Compound & System & Method & Remark & Result \\
\hline
near-interfacial V_O in an amorphous HfO₂/SiO₂ bilayer, both layers amorphous & 2.0 Å into the amorphous HfO2 from interface 1, total charge 0, reaction: among the atoms of the O vacancy + H2, a step that breaks Hf-H, Hf-O, Hf-H, Hf-O, Hf-O and Hf-H and forms Hf-O, Hf-H, Hf-O, Hf-O, Hf-O, Hf-O, Hf-H, Hf-H and O-Si & r²SCAN & one path at one site in one model; may include a change elsewhere in the stack; the start was held apart, and is no minimum; the start differs between HSE06 and r2SCAN; not checked against measurements & energy of the initial state with respect to the neutral site plus free H₂ 0.17 eV \\
a regular Ga-O bond near the interface of amorphous Al2O3 on amorphous InGa3Zn2O8 & 0.9 Å into the amorphous InGa3Zn2O8 from interface 2, total charge 0, reaction: Ga-O + H2 → Ga-H + H-O & HISS & one path at one site in one model; not checked against measurements & energy of the initial state with respect to the neutral site plus free H₂ 0.55 eV; saddle-point energy relative to the neutral site and H₂ at infinite separation 1.60 eV; relative energy of the final state (zero: separated neutral site and H₂ gas molecule) 1.16 eV \\
regular Zn-O bonding site near the all-amorphous interface of SiO₂ on InGaZnO₄ & 0.6 Å into the amorphous SiO2 from interface 1, total charge 0, reaction: Zn-O + H2 → Zn-H + H-O & r2SCAN+rVV10 & one path at one site in one model; not checked against measurements & energy of the initial state with respect to the neutral site plus free H₂ -0.13 eV; saddle-point energy relative to the neutral site and H₂ at infinite separation 2.27 eV; relative energy of the final state (zero: separated neutral site and H₂ gas molecule) 1.97 eV \\
V_O near an interface of Hf₀.₅Zr₀.₅O₂/SiO₂/Si(001) & 0.1 Å into the amorphous SiO2 from interface 2, the first interface of SiO2 with Hf0.5Zr0.5O2, total charge 0, reaction: the O vacancy + H2 → 2 H on its cations & HISS & one path at one site in one model; not checked against measurements & energy of the initial state with respect to the neutral site plus free H₂ 0.62 eV; saddle-point energy relative to the neutral site and H₂ at infinite separation 1.13 eV; relative energy of the final state (zero: separated neutral site and H₂ gas molecule) -1.69 eV \\
near-interfacial V_O in an amorphous HfO₂/InGa₃Zn₂O₈ bilayer, both layers amorphous & 5.5 Å into the amorphous HfO2 from interface 2, total charge 0, reaction: the O vacancy + H2 → 2 H on its cations & r²SCAN & one path at one site in one model; the start was held apart, and is no minimum; the H2 is bound to the site; may include a change elsewhere in the stack; not checked against measurements & energy of the initial state with respect to the neutral site plus free H₂ 0.71 eV \\